Computed values

formula & space group & system & method & remark & result \\
\hline
rhombohedral Cs$_{2}$LiScCl$_{6}$ & No. 166 & n-type conduction & HSE06 + spin-orbit coupling & The electrons are so heavy that they may hop rather than move in bands, which the calculation assumes & largest ratio of power factor to scattering time at 300 K 9.8 ×10¹⁰ W/(m K² s); largest ratio of power factor to scattering time at 600 K 10 ×10¹⁰ W/(m K² s); largest ratio of power factor to scattering time at 900 K 9.1 ×10¹⁰ W/(m K² s) \\
β-gallium(III) selenide & No. 9 & n-type conduction & HSE06 + spin-orbit coupling & - & maximum power factor divided by relaxation time at 300 K with a Seebeck coefficient magnitude of at least 100 μV/K 1.7 ×10¹⁰ W/(m K² s); maximum power factor divided by relaxation time at 600 K with a Seebeck coefficient magnitude of at least 100 μV/K 16 ×10¹⁰ W/(m K² s) \\
orthorhombic Mg$_{2}$GaPN$_{4}$ & No. 31 & n-type conduction & HSE06 + spin-orbit coupling & - & largest ratio of power factor to scattering time at 300 K 2.5 ×10¹⁰ W/(m K² s); largest ratio of power factor to scattering time at 600 K 6.8 ×10¹⁰ W/(m K² s); largest ratio of power factor to scattering time at 900 K 12 ×10¹⁰ W/(m K² s) \\
triclinic BaZnSn$_{2}$F$_{8}$ & No. 2 & n-type conduction & r2SCAN + spin-orbit coupling & - & maximum power factor divided by relaxation time at 300 K with a Seebeck coefficient magnitude of at least 100 μV/K 13 ×10¹⁰ W/(m K² s) \\
rhombohedral BiAsSe$_{3}$ & No. 160 & n-type conduction & HSE06 + spin-orbit coupling & - & maximum power factor divided by relaxation time at 300 K with a Seebeck coefficient magnitude of at least 100 μV/K 1.9 ×10¹⁰ W/(m K² s); maximum power factor divided by relaxation time at 600 K with a Seebeck coefficient magnitude of at least 100 μV/K 9.0 ×10¹⁰ W/(m K² s); maximum power factor divided by relaxation time at 900 K with a Seebeck coefficient magnitude of at least 100 μV/K 27 ×10¹⁰ W/(m K² s) \\
monoclinic magnesium chromate (MgCrO$_{4}$) & No. 12 & n-type conduction & HSE06 + spin-orbit coupling & The electrons are so heavy that they may hop rather than move in bands, which the calculation assumes & largest ratio of power factor to scattering time at 300 K 9.4 ×10¹⁰ W/(m K² s); largest ratio of power factor to scattering time at 600 K 11 ×10¹⁰ W/(m K² s); largest ratio of power factor to scattering time at 900 K 11 ×10¹⁰ W/(m K² s) \\
triclinic BiMgO(AsO$_{4}$) & No. 2 & n-type conduction & r2SCAN + spin-orbit coupling & - & largest ratio of power factor to scattering time at 300 K 13 ×10¹⁰ W/(m K² s); largest ratio of power factor to scattering time at 600 K 23 ×10¹⁰ W/(m K² s); largest ratio of power factor to scattering time at 900 K 26 ×10¹⁰ W/(m K² s) \\
monoclinic Sr$_{6}$TeSe$_{2}$S$_{3}$ & No. 12 & mobile holes (h⁺) & r2SCAN + spin-orbit coupling & - & largest ratio of power factor to scattering time at 300 K 4.5 ×10¹⁰ W/(m K² s); largest ratio of power factor to scattering time at 600 K 10 ×10¹⁰ W/(m K² s); largest ratio of power factor to scattering time at 900 K 15 ×10¹⁰ W/(m K² s) \\
rhombohedral AgBi$_{2}$RhO$_{6}$ & No. 146 & n-type conduction & r2SCAN + spin-orbit coupling & The undoped crystal's own electrons and holes change the coefficient by 10 μV/K or more up to 10¹⁹ per cm³ at 300 K, up to 10²⁰ at 600 K and up to 10²⁰ at 900 K, and the second set's often at heavier doping and lower temperature too. Those values hang on the gap, and on giving electrons and holes the same relaxation time. r2SCAN usually makes a gap too narrow. HSE06 gives these bands a gap of 0.86 eV & largest ratio of power factor to scattering time at 300 K 14 ×10¹⁰ W/(m K² s); largest ratio of power factor to scattering time at 600 K 31 ×10¹⁰ W/(m K² s); largest ratio of power factor to scattering time at 900 K 39 ×10¹⁰ W/(m K² s) \\
monoclinic MgZn$_{2}$Te$_{3}$ & No. 9 & n-type conduction & r2SCAN + spin-orbit coupling & - & largest ratio of power factor to scattering time at 300 K 8.4 ×10¹⁰ W/(m K² s); largest ratio of power factor to scattering time at 600 K 29 ×10¹⁰ W/(m K² s); largest ratio of power factor to scattering time at 900 K 57 ×10¹⁰ W/(m K² s) \\
tetragonal Ag$_{2}$HgGeS$_{4}$ & No. 121 & mobile holes (h⁺) & r2SCAN + spin-orbit coupling & The undoped crystal's own electrons and holes change the coefficient by 10 μV/K or more up to 10¹⁸ per cm³ at 600 K and up to 10¹⁹ at 900 K, and the second set's often at heavier doping and lower temperature too. Those values, of which some even have their sign reversed, hang on the gap, and on giving electrons and holes the same relaxation time. r2SCAN usually makes a gap too narrow. HSE06 gives these bands a gap of 1.22 eV & largest ratio of power factor to scattering time at 300 K 20 ×10¹⁰ W/(m K² s); largest ratio of power factor to scattering time at 600 K 47 ×10¹⁰ W/(m K² s); largest ratio of power factor to scattering time at 900 K 62 ×10¹⁰ W/(m K² s) \\
SnB2S4 & Cccm & holes & HSE06 + spin-orbit coupling & - & largest ratio of power factor to scattering time at 300 K 13 ×10¹⁰ W/(m K² s); largest ratio of power factor to scattering time at 600 K 27 ×10¹⁰ W/(m K² s); largest ratio of power factor to scattering time at 900 K 39 ×10¹⁰ W/(m K² s) \\